DFT results

SiSe (silicon monoselenide) in No. 36
functional: the study of doping limits (r2SCAN+rVV10, against HSE06's band edges)
VBM-referenced Fermi energy at the hole-doping limit: -0.80 eV
n-type doping limit (E_CBM − EF): 0.00 eV

Li16Zn8Al16Se37S2 in No. 1, gap: HSE06
functional: the Bethe-Salpeter equation (on r2SCAN's bands)
Bethe-Salpeter binding energy Eb of the first singlet exciton: 0.433 eV
energy separation from S1 to the first bright excitonic state: 0.000 meV
offset above S1 of the lowest singlet exciton that is not optically dark: 0.000 meV
total oscillator strength per unit volume of the lowest-energy bright exciton: 0.61 per nm³
oscillator strength of the first bright exciton along its strongest polarization direction: 1.8 per nm³
singlet–triplet exchange splitting of the lowest exciton: 680.1 meV

Li6YSb3 in R-3m
functional: r²SCAN
formation enthalpy: -0.9 eV per atom

LiZn2Al2AsS4 in No. 5
functional: HSE
calculated smallest direct gap: 3.73 eV

Zr6In4C3H2 in No. 164
functional: r²SCAN
mass per unit volume: 6.80 g/cm³
energy relative to competing phases: 25 meV per atom
crystal binding energy relative to isolated atoms: 5.48 eV per atom
electronic DOS g(EF): 0.29 per eV per atom

GaSn3I5BrCl3 in P-3
functional: HSE06+D3
formation enthalpy: -0.8 eV per atom

Nd2PdO4 in P21/c, no spin
functional: r²SCAN
mean atomic volume: 14 Å^3/atom

Al3S4Cl in No. 5
functional: HSE
calculated smallest direct gap: 4.16 eV

NaLuSc2In2Se6 in No. 63
functional: r2SCAN+rVV10
net magnetization: 0.0 Bohr magnetons per atom

K2BiPaO6 in No. 225, V_O^× defect
functional: GGA-PBEsol
total magnetic moment change ΔM upon vacancy formation: 0.00 μB

La2TiVO6 in No. 14
functional: r²SCAN
mean atomic volume: 12 Å^3/atom

Ta4Co8Ga3Al in Pm-3m
functional: r²SCAN
net magnetization: 0.5 Bohr magnetons per atom

HfAuIn in No. 216
functional: GGA-PBEsol
net magnetization: 0.0 Bohr magnetons per atom

Sn5Sb5O17F3 in No. 1
functional: HSE06+D3
calculated bandgap: 2.2 eV

ZrAl8C7 in No. 166
functional: r²SCAN
G: 132 GPa
Young's modulus (Y): 317 GPa

Mg26ZnS27 in F-43m
functional: r²SCAN
calculated bandgap: 4.0 eV

AgCuO2 in C2/m, neutral O vacancy, O-rich
functional: r²SCAN
E_f: 1.8 eV

Li2NiZnSb2(1 0 1) slab in No. 122
functional: r²SCAN
ΔE_ads of undissociated H2 at the r²SCAN level: -0.50 eV

Sr16Ca7AlW7SbO48 in No. 1
functional: r2SCANh
static dielectric constant ε0: 24

Ni3IrAs3Se5(1 0 0) slab in No. 1, slab: large
functional: BEEF-vdW, on RPBE's structures
energy of adsorption Ead of hydrogen at the BEEF-vdW level: 0.06 eV

TiSi10P12 in No. 156
functional: r²SCAN
calculated bandgap: 0.1 eV

ZrSn2N4 in No. 74
functional: r2SCAN+rVV10
net magnetization: 0.0 Bohr magnetons per atom

Mg2AlO2(BO3) in Pbam, ion: Mn2+
functional: r2SCAN+U, scaled to measurement
Eem(Mn²⁺) from r²SCAN+U: 1.55 eV

Zr2Co3Ir in R-3m
functional: r²SCAN
B0: 175 GPa

BeZnP4 in No. 61
functional: r²SCAN
mean atomic volume: 18 Å^3/atom

Ba2CeYTi2N6 in P-1
functional: HSE
calculated bandgap: 2.0 eV

Ti4SiB6 in No. 187
functional: r²SCAN
G: 209 GPa
Young's modulus (Y): 477 GPa

MgSi2C2 in No. 166
functional: HSE06 with spin-orbit coupling
difference between the direct and fundamental band gaps (HSE06+SOC): 2.34 eV
Eg(HSE06) − Eg(HSE06+SOC): 0.00 eV

Ca4Ta2O9(0001) slab in No. 165
functional: r²SCAN
surface energy σ: 0.9 J m-2

LiMg5Nb5O17(SO4) in No. 1, non-spin-polarized
functional: r2SCANh
calculated bandgap: 5.0 eV

LaNiGe(1 1 2) slab in No. 109
functional: r²SCAN
remark: on the Ni side of (112), nearest to Ni
r2SCAN energy of CH4 fragments coadsorbed on neighboring sites: -0.45 eV

Cu2As2O7 (copper pyroarsenate) in No. 15
functional: r2SCAN+U
formation enthalpy: -1.2 eV per atom